Crystal  Space group  System  Functional  Remark  Result
2H-AlN  -  boron-germanium pair (B_Al–Ge_Al), Cs-symmetric defect, net charge -1  HSE06 at r2SCAN's lattice  -  minimum B-N bond distance at the defect site 1.381 angstrom
gaseous BMe3(SMe2)  -  name: (dimethyl sulfide)trimethylboron  binary-encounter-Bethe (BEB) theory on G0W0 levels//ωB97X-D3(BJ)  not checked against measurements  total electron-impact ionization cross section at 70 eV 22.8 Å²; total electron-impact ionization cross section at 100 eV 21.8 Å²; total electron-impact ionization cross section at 200 eV 16.8 Å²; total electron-impact ionization cross section at 500 eV 9.64 Å²; total electron-impact ionization cross section at 1000 eV 5.78 Å²
cubic Ir  #225  random substitution of iridium by rhenium, 2.9 defects per 100 lattice sites  LDA on PBEsol geometries  -  density of states at the Fermi level 0.86 states/(eV atom)
non-crystalline InGaZnO4 formed by cooling at 270 kelvin per picosecond  -  O atom (bonded to 1 In and 2 Ga; 3.31 Å from the defect) at an O vacancy with one H 2.7 Å away (charge -1; as H on metal; the missing O was bonded to 1 In, 1 Ga and 1 Zn; the metals nearest to the vacant site are In at 1.3 Å, Ga at 1.6 Å, Zn at 2.7 Å, In at 3.1 Å and Ga at 3.4 Å)  LAK on r2SCAN geometries  such values missed their lab check; a learned potential made the glass; metals trap two of the electrons, and in HSE06 such forms are almost never as stable as charge +1  ¹⁷O QCC (C_Q) 4.17 MHz
the reaction CoCp(CO)2* → Co(CO)2* + (Cp)* on Si-terminated CoSi2(111) precovered with 6.1 I per nm²  -  1.49 nm² cell  harmonic transition-state theory on r2SCAN+rVV10//rev-vdW-DF2  the same calculation in rev-vdW-DF2 missed its lab check on clean surfaces' barriers; the layer rearranges into a higher form than its reference, and a lower one may exist; the search may have missed a lower arrangement of the layer; a lower path may have been missed; only an estimate, as no saddle converged; may be too fast, as any rise to the separated fragments isn't counted; DFT didn't follow the whole path  log10(k_f/s⁻¹) at 200 °C -4.4; log10(k_f/s⁻¹) at 300 °C -1.6; log10(k_f/s⁻¹) at 400 °C 0.3; log₁₀ of the reaction probability per gas-surface collision at 300 °C, without blocking by the layer -13.9
alpha-Al2O3  R-3c  Mo on Al's site, net spin 2 μB at charge -1 and 1 μB at charge -2  HSE06 + one-dimensional multiphonon theory  such values missed their lab check badly, and real capture can be far faster  direct NMP electron capture cross section, 300 K, charge state -1 5.5e-21 cm²; direct NMP electron capture cross section, 150 K, charge state -1 5.6e-22 cm²; direct NMP electron capture cross section, 450 K, charge state -1 2.3e-20 cm²; C_n (300 K, direct multiphonon capture, defect charge q = -1 before capture) 1e-13 cm³/s; apparent activation energy for thermally activated electron capture, from σ_n(T) near 300 K, capture at charge -1 0.09 eV
amorphous mixed oxide of indium, gallium and zinc in the atomic proportions 1:4:1  -  Ga atom (bonded to 5 O and 1 H; to 6 O without the defect; 2.11 Å from the defect) at an O vacancy holding one H (charge +1; as H on metal; the missing O was bonded to 1 In and 3 Ga; nearest metals Ga at 1.9 Å, Ga at 2.1 Å, Ga at 2.5 Å, In at 2.5 Å and Ga at 3.2 Å)  r2SCAN  not checked against measurements; a learned potential made the glass; without the cell's charged background, about 0.2 eV higher per unit of positive charge; with the core hole its sign may differ  Ga 1s binding energy shift in the initial-state approximation, relative to the Ga mean in the pristine film -0.11 eV; initial-state Ga 1s core-level binding energy shift relative to the same atom in the defect-free structure 0.43 eV
HfO2  Pca21  Ti on Hf's site next to interstitial H, charge +2, spin 1/2, about C1 symmetry, nucleus: H with 1 O at 0.97 Å, 1 Ti at 2.33 Å and 1 Hf at 2.48 Å, part of the defect, 3.38 Å from the atom with the most spin  PBEsol on HSE06 geometries  the electron may be partly the host's own  A_iso(¹H) -0.22 MHz; electron–nuclear dipolar coupling A_dip of ¹H (A∥ = A_iso + 2A_dip) 1.53 MHz; spin-up minus spin-down electron count in the atom's Voronoi cell 0.000 electrons
ordered Hf0.5Zr0.5O2  #7  aluminum-scandium pair (Al_Zr–Sc_Hf), polar orthorhombic phase, Hf and Zr in alternate (001) planes, charge -1, spin 1/2, about C1 symmetry, nucleus: Zr with 7 O at 2.03 to 2.31 Å, 4.72 Å from the atom with the most spin  PBEsol on HSE06 geometries  this charge is never the stable one; the isotropic part lacks core polarization  anisotropic component (A∥ − A_iso)/2 of the ⁹¹Zr hyperfine tensor -1.11 MHz
rutile SnO2  P42/mnm  Pt on Sn's site, charge +1, spin 1/2, about D2h symmetry, nucleus: O with 1 Pt at 1.94 Å and 2 Sn at 2.16 Å, 1.94 Å from the atom with the most spin, mean of 2 alike  HSE06  -  isotropic part of the ¹⁷O hyperfine tensor -20.0 MHz; ¹⁷O anisotropic HFCC A_aniso (A∥ = A_iso + 2A_aniso) -34.2 MHz; ¹⁷O quadrupole coupling constant -5.74 MHz; asymmetry of the EFG tensor 0.36; spin-up minus spin-down electron count in the atom's Voronoi cell 0.207 electrons; integrated s spin density inside the atomic PAW sphere 0.004 electrons
first intermediate in the aqueous cleavage of the Si-Si bond of SiH(OH)2-SiH3 (a cluster model of silicon) by water (helped by NH3)  -  3 further explicit waters, etchant at 1 mol/L, associative path; at this point: adduct  B3LYP-D4/C-PCM  -  interatomic distance r(Si-Si) for the bond to the departing group 2.360 angstrom
3C-SiC  -  scandium substituting for silicon (Sc_Si), net spin moment: 0 μB for charge +1, 1 μB for charge 0  HISS  the spin is unsure; may be a broken-symmetry spin state; other motions may carry the capture; such barriers missed their lab check, and real ones can be far lower  nonradiative electron capture barrier in the Marcus approximation, charge state +1 before capture 1.83 eV